Relaxed structures from a DFT study of an O vacancy near the interface of SiO2 on the polar faces of 4H-SiC (model 3)

They can include metastable forms and reference structures, such as a clean host or a free molecule. Learned potentials proposed many of the starting structures, and made any amorphous part.

A periodic cell (C91H8O61Si119, charge +2), relaxed in r2SCAN:
279
Lattice="11.0972 0 0 -0.4268 11.089 0 -0.2774 0.1456 26.3739" pbc="T T T"
C 3.244 7.511 0.518
C 8.011 0.796 0.648
C 4.109 4.518 0.554
C 5.484 9.656 0.637
C 0.017 0.061 0.727
C 5.013 1.541 0.667
C 1.947 2.18 0.708
C 10.112 3.018 0.707
C 7.122 3.773 0.657
C 1.136 5.226 0.712
C 6.291 6.72 0.726
C 9.278 5.976 0.775
C 0.309 8.184 0.762
C 8.487 8.989 0.791
C 2.402 10.437 0.805
Si 3.706 2.78 1.198
Si 2.848 5.763 1.217
Si 9.739 1.273 1.256
Si 6.722 2.041 1.284
Si 0.696 3.515 1.319
Si 8.826 4.255 1.304
Si 5.832 4.995 1.272
Si -0.13 6.467 1.346
Si 8.002 7.214 1.319
Si 4.981 7.954 1.252
Si 2.003 8.664 1.342
Si 7.146 10.195 1.34
Si 4.179 10.902 1.257
Si 10.199 9.454 1.386
Si 1.585 0.553 1.609
C 3.706 2.774 3.133
C 2.869 5.745 3.142
C 9.713 1.284 3.182
C 6.711 2.03 3.178
C 0.734 3.505 3.206
C 8.841 4.244 3.199
C 5.843 4.99 3.168
C -0.111 6.469 3.23
C 7.999 7.225 3.208
C 4.989 7.951 3.163
C 2.024 8.681 3.231
C 7.147 10.17 3.216
C 4.154 10.9 3.175
C 10.16 9.434 3.263
C 1.598 0.553 3.393
Si 6.284 0.309 3.829
Si 8.419 2.52 3.822
Si 5.421 3.269 3.798
Si 2.446 4.018 3.805
Si 10.546 4.749 3.846
Si 7.557 5.485 3.82
Si 4.567 6.229 3.805
Si 1.596 6.955 3.849
Si 6.701 8.441 3.826
Si 3.728 9.18 3.837
Si 3.331 1.062 3.864
Si 0.289 1.805 3.894
Si 9.705 7.705 3.863
Si 0.748 9.895 3.931
Si 8.857 10.662 3.857
C 6.289 0.302 5.725
C 8.425 2.52 5.722
C 5.43 3.264 5.701
C 2.451 4.011 5.714
C 10.562 4.748 5.739
C 7.565 5.483 5.718
C 4.574 6.225 5.708
C 1.601 6.961 5.745
C 6.708 8.435 5.725
C 3.727 9.182 5.736
C 3.318 1.055 5.754
C 0.309 1.797 5.773
C 9.707 7.703 5.755
C 0.749 9.909 5.804
C 8.856 10.654 5.751
Si 6.712 2.028 6.339
Si 8.854 4.251 6.348
Si 5.854 4.991 6.338
Si 1.602 0.561 6.398
Si 9.702 1.291 6.376
Si 3.731 2.781 6.359
Si 0.75 3.523 6.378
Si 2.879 5.729 6.364
Si -0.103 6.473 6.38
Si 7.996 7.207 6.359
Si 5.003 7.943 6.359
Si 2.033 8.677 6.401
Si 10.133 9.422 6.406
Si 7.144 10.154 6.361
Si 4.161 10.9 6.371
C 6.71 2.027 8.223
C 3.723 2.782 8.243
C 8.863 4.258 8.231
C 5.851 4.994 8.227
C 8.004 7.211 8.245
C 7.146 10.148 8.25
C 1.596 0.564 8.292
C 9.707 1.289 8.253
C 0.753 3.523 8.268
C 2.873 5.734 8.258
C -0.099 6.484 8.272
C 4.999 7.941 8.251
C 2.026 8.684 8.291
C 10.135 9.427 8.297
C 4.152 10.9 8.255
Si 7.149 3.759 8.834
Si 10.982 0.064 8.934
Si 8 0.787 8.863
Si 4.995 1.542 8.871
Si 2.033 2.29 8.922
Si 10.14 3.011 8.877
Si 4.144 4.495 8.889
Si 1.174 5.247 8.917
Si 9.294 5.988 8.885
Si 6.3 6.719 8.868
Si 3.299 7.445 8.924
Si 0.324 8.202 8.95
Si 8.435 8.922 8.922
Si 5.435 9.663 8.884
Si 2.45 10.408 8.92
C 7.993 0.778 10.734
C 7.153 3.764 10.696
C 6.308 6.725 10.745
C 10.973 0.075 10.842
C 4.983 1.545 10.754
C 2.034 2.3 10.83
C 10.139 3.002 10.756
C 4.134 4.499 10.783
C 1.167 5.254 10.817
C 9.312 5.995 10.772
C 3.287 7.444 10.834
C 8.445 8.914 10.833
C 5.431 9.659 10.768
C 2.444 10.417 10.814
C 0.327 8.22 10.87
Si 6.709 2.035 11.293
Si 8.868 4.262 11.324
Si 5.862 4.998 11.314
Si 9.653 1.305 11.441
Si 0.727 3.532 11.43
Si 8.01 7.172 11.449
Si 5.01 7.932 11.402
Si 7.139 10.149 11.399
Si 4.159 10.905 11.405
Si 1.593 0.574 11.455
Si 3.749 2.791 11.483
Si 2.86 5.718 11.494
Si -0.094 6.493 11.49
Si 2.038 8.711 11.51
Si 10.135 9.449 11.527
C 6.711 2.009 13.1
C 8.904 4.266 13.144
C 5.853 4.995 13.125
C 1.596 0.604 13.333
C 0.702 3.535 13.305
C 5.021 7.892 13.271
C 7.132 10.119 13.269
C 4.186 10.898 13.285
C 9.606 1.31 13.362
C -0.06 6.504 13.415
C 8.023 7.12 13.372
C 2.075 8.74 13.441
C 3.787 2.788 13.461
C 2.861 5.691 13.452
C 10.145 9.472 13.478
Si 6.317 0.348 13.795
Si 3.349 1.03 13.948
Si 0.229 1.816 13.869
Si 8.271 2.672 13.881
Si 5.64 3.315 13.907
Si 10.503 4.779 13.925
Si 7.526 5.279 13.902
Si 4.631 6.151 13.881
Si 6.73 8.364 13.864
Si 9.706 7.701 14.04
Si 3.849 9.179 13.985
Si 8.768 10.672 14.016
Si 2.383 3.93 14.063
Si 1.66 7.023 14.089
Si 0.789 10.01 14.084
C 7.153 3.745 15.122
O 6.458 0.574 15.405
O 0.075 1.902 15.477
O 10.176 4.841 15.548
O 4.881 5.94 15.479
H 9.684 7.681 15.521
O 6.693 8.254 15.484
O 3.402 0.816 15.565
O 4.227 9.165 15.607
O 8.453 10.672 15.642
O 2.054 3.645 15.684
O 1.845 7.254 15.718
O 0.963 10.259 15.722
H 7.157 3.738 16.208
Si 1.015 2.669 16.547
Si 5.538 8.748 16.517
Si 7.112 11.103 16.479
Si 2.358 0.158 16.625
Si 10.522 4.922 17.135
Si 4.722 6.029 17.081
Si 1.915 6.765 17.28
O 6.292 9.953 17.293
O 1.696 1.459 17.353
O 7.94 1.186 17.49
O 0.035 3.478 17.54
O 3.187 5.801 17.466
O 0.582 5.951 17.459
O 5.179 7.531 17.515
O 5.553 4.863 17.796
O 2.618 10.465 17.839
O 9.374 5.522 18.108
O 1.956 7.756 18.564
Si 7.622 1.661 18.983
O 7.07 3.175 18.996
Si 5.764 4.099 19.206
Si 2.648 10.479 19.461
O 4.507 3.167 19.619
Si 9.729 6.201 19.57
O 6.549 0.675 19.709
O -0.374 7.497 19.724
O 9.006 1.628 19.822
O 3.988 9.628 19.819
O 3.116 0.909 20.047
Si 1.15 8.06 19.977
O 8.29 6.661 20.124
O 1.34 9.693 20.068
O 6.04 5.217 20.338
O 10.454 4.998 20.4
O 5.982 7.867 20.526
Si 3.872 2.171 20.743
Si 6.842 6.533 20.819
Si 4.833 8.907 20.995
Si 6.273 0.572 21.318
Si 9.03 1.673 21.429
O 5.036 1.542 21.684
O 2.926 3.061 21.702
O 5.566 10.134 21.782
Si 10.345 4.399 21.893
O 3.794 8.067 21.905
O 10.14 0.656 22.008
O 7.604 1.165 22.025
O 9.319 3.161 21.955
O 2.556 5.707 21.962
Si 2.352 7.326 22.084
O 7.122 6.339 22.411
O 0.656 3.971 22.53
Si 2.251 4.234 22.573
O 9.704 5.573 22.79
O 8.715 9.633 23.246
Si 8.303 5.981 23.441
Si 9.487 11.046 23.432
O 1.985 7.656 23.71
O 2.742 4.211 24.137
O -0.139 10.984 24.11
O 8.675 7.277 24.322
Si 8.041 8.73 24.404
O 9.039 0.833 24.471
O 7.859 4.881 24.519
O 6.434 8.602 24.516
O 7.108 2.428 24.65
O 5.321 4.217 24.575
O 3.936 9.149 24.616
O 5.962 11.101 24.636
O 4.043 6.445 24.691
Si 3.12 7.767 24.916
Si 3.926 4.862 25.041
Si 5.366 9.679 25.142
Si 7.585 0.995 25.158
Si 6.779 3.892 25.17
Si 0.788 0.393 25.541
O 1.364 1.969 25.694
O 8.521 9.442 25.775
O 1.753 10.601 25.779
H 4.752 1.666 25.942
H 9.866 3.19 25.982
H 0.794 5.36 25.987
H 6.038 6.862 26.004
H 0.021 8.338 26.037
H 9.034 6.137 26.061

A periodic cell (C91H8O61Si119, charge +1, net moment 1 μB), relaxed in r2SCAN:
279
Lattice="11.0972 0 0 -0.4268 11.089 0 -0.2774 0.1456 26.3739" pbc="T T T"
C 4.128 4.543 0.573
C 0.041 0.064 0.739
C 8.034 0.812 0.659
C 5.033 1.546 0.684
C 1.966 2.196 0.734
C 10.134 3.028 0.712
C 7.138 3.786 0.667
C 1.159 5.24 0.735
C 6.312 6.732 0.745
C 3.289 7.509 0.66
C 5.52 9.668 0.687
C 9.304 5.987 0.78
C 0.343 8.188 0.797
C 8.514 9 0.809
C 2.417 10.42 0.839
Si 3.718 2.765 1.222
Si 9.776 1.28 1.266
Si 6.742 2.046 1.305
Si 0.729 3.509 1.323
Si 8.858 4.26 1.314
Si 5.866 5.005 1.3
Si 2.857 5.747 1.285
Si 8.04 7.223 1.338
Si 5.046 7.972 1.336
Si 4.192 10.907 1.284
Si -0.103 6.471 1.37
Si 2.014 8.691 1.426
Si 10.231 9.461 1.408
Si 7.189 10.209 1.372
Si 1.626 0.562 1.613
C 3.731 2.778 3.146
C 9.737 1.286 3.188
C 6.734 2.034 3.188
C 0.755 3.507 3.214
C 8.862 4.247 3.203
C 5.865 4.993 3.181
C 2.893 5.739 3.176
C -0.09 6.468 3.246
C 8.023 7.227 3.219
C 5.022 7.955 3.208
C 7.175 10.177 3.237
C 4.175 10.9 3.191
C 2.045 8.677 3.281
C 10.183 9.436 3.278
C 1.622 0.552 3.399
Si 6.31 0.311 3.848
Si 8.448 2.518 3.831
Si 5.446 3.266 3.814
Si 2.464 4.006 3.826
Si 7.587 5.485 3.833
Si 4.594 6.224 3.836
Si 3.351 1.059 3.88
Si 0.318 1.802 3.901
Si 10.573 4.742 3.857
Si 1.614 6.949 3.88
Si 9.733 7.705 3.879
Si 6.739 8.445 3.855
Si 3.754 9.183 3.872
Si 8.888 10.665 3.873
Si 0.77 9.9 3.953
C 6.311 0.299 5.736
C 8.447 2.514 5.726
C 5.452 3.26 5.71
C 2.473 4.002 5.724
C 10.582 4.741 5.746
C 7.588 5.479 5.724
C 4.598 6.22 5.724
C 6.734 8.433 5.74
C 3.34 1.049 5.762
C 0.33 1.79 5.776
C 1.622 6.952 5.762
C 9.73 7.698 5.764
C 3.752 9.178 5.756
C 0.77 9.906 5.817
C 8.88 10.652 5.76
Si 5.878 4.986 6.349
Si 1.621 0.557 6.406
Si 9.724 1.288 6.383
Si 6.735 2.026 6.35
Si 3.753 2.776 6.368
Si 0.768 3.514 6.383
Si 8.873 4.244 6.354
Si 2.9 5.721 6.376
Si -0.086 6.465 6.388
Si 8.018 7.203 6.369
Si 5.027 7.939 6.374
Si 2.052 8.672 6.412
Si 10.152 9.418 6.414
Si 7.168 10.153 6.373
Si 4.184 10.899 6.385
C 6.733 2.017 8.23
C 3.748 2.768 8.246
C 8.882 4.243 8.232
C 5.877 4.982 8.23
C 8.024 7.2 8.247
C 1.619 0.552 8.294
C 9.729 1.277 8.255
C 0.774 3.507 8.266
C 2.898 5.718 8.261
C -0.079 6.471 8.272
C 5.024 7.93 8.257
C 2.049 8.672 8.294
C 10.157 9.417 8.299
C 7.169 10.139 8.257
C 4.177 10.889 8.262
Si 7.167 3.75 8.84
Si -0.094 0.054 8.932
Si 8.021 0.78 8.865
Si 5.018 1.532 8.876
Si 2.055 2.279 8.919
Si 10.159 3 8.875
Si 4.17 4.482 8.886
Si 1.193 5.232 8.905
Si 9.308 5.973 8.874
Si 6.32 6.707 8.871
Si 3.321 7.434 8.92
Si 0.342 8.193 8.941
Si 8.456 8.912 8.921
Si 5.458 9.653 8.888
Si 2.472 10.399 8.917
C 8.017 0.764 10.735
C 7.171 3.748 10.705
C 6.328 6.705 10.749
C 5.009 1.523 10.759
C 2.06 2.279 10.826
C 10.161 2.986 10.752
C 4.165 4.474 10.775
C 1.188 5.229 10.796
C 9.322 5.971 10.751
C 3.314 7.422 10.824
C 8.469 8.898 10.832
C 5.457 9.64 10.772
C 2.472 10.398 10.807
C -0.525 11.147 10.842
C 0.349 8.202 10.856
Si 6.735 2.014 11.292
Si 8.891 4.238 11.313
Si 5.884 4.979 11.324
Si 1.625 0.549 11.442
Si 9.681 1.286 11.429
Si 0.754 3.506 11.41
Si -0.085 6.464 11.434
Si 8.036 7.149 11.433
Si 5.035 7.908 11.396
Si 7.17 10.132 11.39
Si 4.186 10.879 11.399
Si 3.776 2.767 11.473
Si 2.888 5.683 11.453
Si 2.066 8.689 11.483
Si 10.165 9.429 11.515
C 6.731 1.991 13.102
C 8.916 4.246 13.137
C 5.862 4.985 13.15
C 1.632 0.574 13.325
C 0.725 3.503 13.291
C -0.069 6.467 13.329
C 5.043 7.869 13.272
C 7.16 10.106 13.263
C 4.209 10.867 13.285
C 9.632 1.293 13.353
C 2.878 5.651 13.386
C 8.044 7.102 13.356
C 2.099 8.704 13.416
C 3.81 2.767 13.457
C 10.175 9.452 13.482
Si 6.341 0.325 13.779
Si 0.263 1.778 13.839
Si 6.761 8.346 13.835
Si 3.385 1.008 13.934
Si 8.3 2.646 13.867
Si 5.662 3.292 13.906
Si 10.532 4.747 13.877
Si 7.551 5.261 13.891
Si 4.621 6.134 13.88
Si 1.642 6.954 13.931
Si 2.404 3.901 14.04
Si 9.735 7.669 14
Si 3.873 9.141 13.975
Si 8.798 10.656 14.002
Si 0.833 9.977 14.071
C 7.181 3.724 15.124
O 6.464 0.55 15.395
O 0.138 1.82 15.453
O 10.267 4.82 15.514
O 4.72 5.954 15.515
O 1.683 7.021 15.547
H 9.739 7.617 15.484
O 6.748 8.256 15.46
O 3.471 0.815 15.561
O 4.25 9.103 15.617
O 8.483 10.691 15.64
O 2.077 3.62 15.683
O 1.068 10.223 15.717
H 7.189 3.713 16.21
Si 1.052 2.606 16.52
Si 5.603 8.736 16.495
Si 7.132 11.106 16.458
Si 2.451 0.134 16.617
Si 10.55 4.818 17.104
Si 4.63 6.125 17.116
Si 1.719 6.84 17.126
O 6.332 9.949 17.285
O 1.752 1.418 17.351
O 7.908 1.193 17.492
O 0.011 3.355 17.506
O 5.357 7.518 17.525
O 0.642 5.77 17.568
O 3.124 6.273 17.64
O 5.272 4.837 17.837
O 1.317 8.205 17.855
O 2.746 10.503 17.872
O 9.331 5.394 18.012
Si 0.171 8.778 18.851
Si 7.53 1.662 18.968
O 6.898 3.149 18.963
Si 5.574 4.044 19.205
Si 9.598 6.124 19.454
O 10.455 7.51 19.501
Si 2.535 10.392 19.476
O 4.352 3.071 19.643
O 6.487 0.643 19.709
O 8.906 1.677 19.826
O 1.092 9.71 19.861
O 8.127 6.47 20.023
O 3.731 9.409 19.995
O 3.035 0.78 20.169
O 10.403 5.026 20.363
O 5.851 5.128 20.381
O 5.878 7.776 20.549
Si 3.792 2.069 20.791
Si 6.727 6.42 20.803
Si 4.759 8.813 21.078
Si 6.233 0.533 21.318
Si 8.97 1.689 21.43
O 4.997 1.494 21.713
O 2.863 2.965 21.778
O 5.511 10.086 21.757
O 9.265 3.187 21.939
Si 10.294 4.425 21.853
O 10.103 0.694 22.007
O 7.557 1.137 22.026
O 2.594 5.644 22.192
O 3.881 7.949 22.159
O 7.069 6.265 22.39
O 0.606 3.983 22.515
Si 2.197 4.111 22.666
O 9.677 5.602 22.754
Si 3.01 6.944 23.007
O 8.701 9.675 23.258
Si 8.275 5.976 23.421
Si 9.481 11.088 23.446
O 1.95 7.718 24.011
O -0.145 11.019 24.114
O 2.726 4.102 24.223
O 8.631 7.288 24.273
Si 8.038 8.754 24.41
O 9.021 0.893 24.459
O 7.883 4.864 24.507
O 3.853 6.461 24.5
O 6.425 8.616 24.522
O 5.341 4.346 24.577
O 7.028 2.436 24.66
O 3.953 9.166 24.732
O 5.973 11.107 24.658
Si 3.904 4.811 25.096
Si 7.581 1.025 25.183
Si 6.787 3.915 25.194
Si 3.049 7.931 25.238
Si 5.409 9.7 25.219
Si 0.822 0.373 25.561
O 1.396 1.938 25.692
O 8.53 9.444 25.779
O 1.736 10.496 25.786
H 4.767 1.66 25.959
H 9.889 3.196 25.987
H 0.824 5.385 26.01
H 6.058 6.89 26.022
H 9.069 6.148 26.065
H 0.069 8.351 26.073

A periodic cell (C91H8O61Si119, charge +1, net moment 1 μB), relaxed in r2SCAN:
279
Lattice="11.0972 0 0 -0.4268 11.089 0 -0.2774 0.1456 26.3739" pbc="T T T"
C 4.123 4.55 0.565
C 0.037 0.069 0.741
C 8.03 0.818 0.659
C 5.029 1.551 0.682
C 1.961 2.201 0.733
C 10.129 3.033 0.712
C 7.134 3.793 0.663
C 1.153 5.244 0.733
C 6.308 6.738 0.744
C 3.284 7.515 0.655
C 5.517 9.673 0.686
C 9.298 5.991 0.779
C 0.338 8.192 0.796
C 8.51 9.006 0.808
C 2.414 10.425 0.84
Si 3.713 2.771 1.218
Si 9.772 1.285 1.267
Si 6.738 2.052 1.303
Si 0.724 3.513 1.323
Si 8.853 4.265 1.314
Si 5.86 5.011 1.296
Si 2.852 5.752 1.281
Si 8.035 7.229 1.337
Si 5.041 7.977 1.334
Si 4.188 10.911 1.284
Si -0.108 6.476 1.369
Si 2.01 8.695 1.425
Si 10.227 9.465 1.408
Si 7.185 10.214 1.372
Si 1.622 0.567 1.614
C 3.725 2.782 3.143
C 9.731 1.29 3.188
C 6.728 2.038 3.186
C 0.749 3.51 3.213
C 8.856 4.25 3.202
C 5.859 4.997 3.178
C 2.887 5.743 3.173
C -0.096 6.471 3.246
C 8.017 7.231 3.218
C 5.016 7.958 3.206
C 7.17 10.18 3.236
C 4.17 10.904 3.191
C 2.039 8.68 3.281
C 10.177 9.439 3.279
C 1.616 0.556 3.4
Si 6.304 0.314 3.846
Si 8.441 2.522 3.831
Si 5.44 3.27 3.812
Si 2.458 4.01 3.825
Si 7.58 5.488 3.831
Si 4.588 6.227 3.834
Si 3.345 1.063 3.879
Si 0.311 1.805 3.901
Si 10.566 4.746 3.856
Si 1.608 6.952 3.879
Si 9.727 7.708 3.879
Si 6.733 8.448 3.854
Si 3.747 9.187 3.871
Si 8.882 10.668 3.873
Si 0.764 9.903 3.953
C 6.304 0.3 5.734
C 8.44 2.516 5.725
C 5.445 3.262 5.708
C 2.465 4.004 5.723
C 10.575 4.743 5.745
C 7.581 5.481 5.723
C 4.59 6.222 5.722
C 6.727 8.434 5.739
C 3.333 1.052 5.761
C 0.323 1.792 5.776
C 1.615 6.954 5.761
C 9.723 7.7 5.764
C 3.745 9.18 5.755
C 0.763 9.908 5.817
C 8.872 10.653 5.76
Si 6.727 2.027 6.348
Si 5.87 4.987 6.347
Si 1.614 0.559 6.405
Si 9.716 1.289 6.383
Si 3.746 2.778 6.367
Si 0.76 3.516 6.383
Si 8.866 4.246 6.354
Si 2.892 5.723 6.375
Si -0.093 6.467 6.388
Si 8.011 7.204 6.368
Si 5.02 7.941 6.373
Si 2.044 8.674 6.412
Si 10.145 9.42 6.415
Si 7.161 10.155 6.372
Si 4.176 10.901 6.384
C 6.725 2.016 8.227
C 3.739 2.768 8.244
C 8.875 4.244 8.231
C 5.868 4.982 8.229
C 8.017 7.2 8.247
C 1.61 0.552 8.294
C 9.721 1.277 8.255
C 0.766 3.509 8.267
C 2.889 5.719 8.26
C -0.087 6.471 8.273
C 5.015 7.93 8.256
C 2.04 8.672 8.294
C 10.148 9.417 8.299
C 7.161 10.138 8.255
C 4.168 10.89 8.261
Si 7.16 3.749 8.836
Si 10.994 0.054 8.932
Si 8.013 0.779 8.864
Si 5.009 1.532 8.873
Si 2.046 2.279 8.919
Si 10.151 2.999 8.874
Si 4.16 4.483 8.885
Si 1.184 5.233 8.908
Si 9.3 5.974 8.877
Si 6.312 6.707 8.869
Si 3.312 7.434 8.919
Si 0.333 8.192 8.943
Si 8.447 8.912 8.922
Si 5.449 9.653 8.886
Si 2.463 10.399 8.916
C 8.007 0.76 10.735
C 7.163 3.744 10.698
C 6.32 6.704 10.745
C 4.999 1.523 10.756
C 2.05 2.277 10.825
C 10.152 2.983 10.751
C 4.153 4.475 10.774
C 1.178 5.229 10.801
C 9.315 5.971 10.756
C 3.303 7.422 10.824
C 8.459 8.896 10.834
C 5.447 9.639 10.769
C 2.46 10.397 10.806
C -0.536 11.145 10.842
C 0.339 8.2 10.858
Si 6.726 2.011 11.288
Si 8.881 4.235 11.309
Si 5.878 4.975 11.312
Si 1.613 0.547 11.443
Si 9.671 1.283 11.43
Si 0.744 3.503 11.41
Si -0.091 6.464 11.445
Si 8.026 7.148 11.436
Si 5.026 7.907 11.392
Si 7.158 10.128 11.391
Si 4.175 10.879 11.395
Si 3.766 2.766 11.47
Si 2.878 5.685 11.459
Si 2.054 8.688 11.483
Si 10.154 9.428 11.518
C 6.72 1.985 13.098
C 8.906 4.241 13.131
C 5.859 4.976 13.131
C 1.617 0.571 13.327
C 0.715 3.5 13.29
C -0.071 6.467 13.35
C 5.032 7.867 13.266
C 7.145 10.099 13.265
C 4.195 10.866 13.278
C 9.619 1.288 13.356
C 2.87 5.653 13.403
C 8.031 7.099 13.362
C 2.085 8.705 13.414
C 3.799 2.765 13.454
C 10.162 9.448 13.485
Si 6.327 0.32 13.776
Si 0.249 1.776 13.842
Si 6.744 8.34 13.844
Si 3.371 1.007 13.93
Si 8.289 2.642 13.864
Si 5.653 3.289 13.898
Si 10.518 4.741 13.874
Si 7.541 5.256 13.885
Si 4.627 6.126 13.863
Si 2.394 3.898 14.038
Si 1.642 6.963 13.96
Si 9.722 7.667 14.01
Si 3.856 9.142 13.964
Si 8.783 10.649 14.005
Si 0.819 9.974 14.075
C 7.17 3.72 15.116
O 6.443 0.54 15.393
O 0.117 1.826 15.456
O 10.231 4.799 15.508
O 4.803 5.924 15.485
H 9.72 7.618 15.493
O 6.706 8.236 15.471
O 3.448 0.816 15.556
O 1.725 7.094 15.585
O 4.217 9.112 15.604
O 8.458 10.669 15.641
O 2.062 3.618 15.679
O 1.051 10.211 15.724
H 7.177 3.713 16.201
Si 1.038 2.608 16.521
Si 5.55 8.724 16.495
Si 7.105 11.083 16.456
Si 2.432 0.132 16.615
Si 10.518 4.821 17.093
Si 4.676 6.046 17.083
Si 1.807 6.74 17.137
O 1.732 1.415 17.349
O 6.293 9.932 17.284
O 7.892 1.176 17.481
O 0.011 3.374 17.511
O 0.584 5.817 17.524
O 3.142 5.944 17.532
O 5.233 7.511 17.518
O 5.436 4.832 17.815
O 2.751 10.514 17.86
O 9.303 5.391 18.011
O 1.65 8.018 18.102
Si 7.564 1.635 18.969
O 6.974 3.139 19.018
Si 5.656 4.051 19.206
Si 9.596 6.178 19.418
O 10.419 7.594 19.366
Si 0.864 8.143 19.526
Si 2.563 10.442 19.464
O 4.408 3.1 19.623
O 6.507 0.632 19.709
O 8.954 1.609 19.802
O 1.135 9.732 19.872
O 8.143 6.535 20.015
O 3.772 9.478 19.998
O 3.047 0.836 20.134
O 10.436 5.119 20.346
O 5.893 5.152 20.375
O 5.883 7.803 20.543
Si 3.825 2.106 20.768
Si 6.746 6.457 20.798
Si 4.781 8.852 21.083
Si 6.258 0.552 21.32
Si 9.006 1.694 21.405
O 5.013 1.51 21.698
O 2.896 3.002 21.753
Si 10.318 4.463 21.814
O 5.546 10.108 21.779
O 9.305 3.211 21.851
O 10.124 0.711 22.022
O 7.581 1.179 22.011
O 2.631 5.668 22.175
O 3.893 7.99 22.157
O 7.085 6.298 22.384
O 0.63 4.019 22.473
Si 2.219 4.139 22.642
O 9.682 5.604 22.749
Si 3.018 6.976 22.991
O 8.695 9.687 23.257
Si 8.283 5.987 23.418
Si 9.48 11.097 23.452
O 1.952 7.735 23.999
O -0.149 11.013 24.122
O 2.728 4.12 24.207
O 8.641 7.297 24.273
Si 8.038 8.76 24.408
O 9.02 0.905 24.462
O 7.883 4.87 24.495
O 3.854 6.479 24.494
O 6.425 8.618 24.522
O 5.342 4.362 24.572
O 7.021 2.443 24.66
O 3.952 9.178 24.733
O 5.975 11.112 24.656
Si 3.902 4.827 25.087
Si 7.579 1.034 25.184
Si 6.785 3.925 25.189
Si 3.048 7.94 25.232
Si 5.409 9.706 25.218
Si 0.819 0.377 25.564
O 1.391 1.943 25.692
O 8.527 9.451 25.778
O 1.734 10.501 25.788
H 4.764 1.664 25.957
H 9.884 3.2 25.987
H 0.817 5.388 26.009
H 6.053 6.896 26.021
H 9.064 6.151 26.065
H 0.064 8.356 26.073
